{"compound": "Ba3HfTiSnO9", "space_group": "P3m1", "method": "vdW-DF-cx", "ΔH_mix relative to Ba₃HfSn₂O₉ (P3̄m1) and Ba₃HfTi₂O₉ (P3̄m1) [meV per atom]": -3.519}